Crystal	Case	Theory	Remark	Result
reaction Al(C₂H₅)₃I* + Cu* → Al(C₂H₅)₂I* + Cu(C₂H₅)* on Al/Cu-terminated η2-CuAl(001) (axes b < c < a)	-	rev-vdW-DF2	this method missed its lab check; the path's real top is probably higher; only an estimate, as no saddle converged	activation energy relative to the separately adsorbed reactants 0.73 eV
the reaction H2* + Br* → HBr* + H* on Mo(321) precovered with 7.2 Br per nm²	1.11 nm² cell	r2SCAN+rVV10//rev-vdW-DF2	the same calculation in rev-vdW-DF2 missed its lab check on clean surfaces' barriers; the barrier may be too high, as the path starts above the reactants' lowest state; the layer rearranges into a higher form than its reference, and a lower one may exist; only an estimate, as no saddle converged	activation energy relative to the separately adsorbed reactants 2.80 eV; reverse activation barrier from the separately adsorbed products 1.95 eV